Calculated properties

compound  symmetry  case  functional  result
NiAl7  Fm-3m  -  DFT-r2SCAN  lattice parameter a 7.799 Å
orthorhombic ordered Sn0.25Si0.25Ge0.5  C222, orthorhombic  lead dopant on a silicon site (site 2 of 2), 16.7% Pb doping  DFT-HSE06  lattice parameter a 5.900 Å; unit-cell parameter b 17.58 Å; c lattice constant 5.906 Å; average of the 4 shortest interatomic distances from the doping site 2.646 Å; relative change in mean atomic volume 3.413 %
cubic Co7Ga  Fm-3m, cubic  lead dopant on a gallium site, 1 of 4 replaced  DFT-r2SCAN  lattice parameter a 7.166 Å; average of the 12 shortest interatomic distances from the doping site 2.626 Å; relative change in mean atomic volume 2.834 %
SiO2  C2/m  Se substituting for O (site 2 of 8), 1 in 24  DFT-HSE06  lattice parameter a 10.77 Å; unit-cell parameter b 14.95 Å; c lattice constant 8.809 Å; average of the 2 shortest interatomic distances from the doping site 2.242 Å; relative change in mean atomic volume 1.576 %
scheelite-type zirconium silicate  -  lithium dopant on a zirconium site, 1 of 8 replaced  DFT-r2SCAN  lattice parameter a 4.735 Å; c lattice constant 10.62 Å; average of the 8 shortest interatomic distances from the doping site 2.288 Å; relative change in mean atomic volume 0.666 %
rhombohedral MnFe4Co3  R-3m, rhombohedral  lithium dopant on a manganese site, 1 of 4 replaced  DFT-r2SCAN  lattice parameter a 8.030 Å; c lattice constant 4.938 Å; average of the 8 shortest interatomic distances from the doping site 2.452 Å; relative change in mean atomic volume -0.387 %
BaRhIrSn2  I-4m2  -  DFT-r2SCAN  lattice parameter a 4.486 Å; c lattice constant 12.03 Å; density 9.192 g/cm^3; mean nearest-neighbor separation 2.808 Å; minimum nearest-neighbour distance 2.614 Å
NbPd6Sn  P4/mmm  -  DFT-r2SCAN  lattice parameter a 3.969 Å; c lattice constant 7.984 Å
B2 PdIn  -  aluminum dopant on a palladium site, 1 of 16 replaced  DFT-r2SCAN  lattice parameter a 3.278 Å; average of the 8 shortest interatomic distances from the doping site 2.917 Å; relative change in mean atomic volume 0.939 %
Cd2HgSeTe2  Cmc21  P substituting for Se, 1 in 6  DFT-r2SCAN  lattice parameter a 13.55 Å; unit-cell parameter b 7.834 Å; c lattice constant 7.431 Å; average of the 4 shortest interatomic distances from the doping site 2.485 Å; relative change in mean atomic volume -0.959 %
Ir3Pt  C2/m  Ni substituting for Pt, 1 in 9  DFT-r2SCAN  lattice parameter a 4.730 Å; unit-cell parameter b 2.731 Å; c lattice constant 9.028 Å; average of the 12 shortest interatomic distances from the doping site 2.714 Å; relative change in mean atomic volume -0.804 %
orthorhombic Ti4Pt3NiGe4  Amm2, orthorhombic  -  DFT-r2SCAN  lattice parameter a 4.145 Å; unit-cell parameter b 8.297 Å; c lattice constant 11.78 Å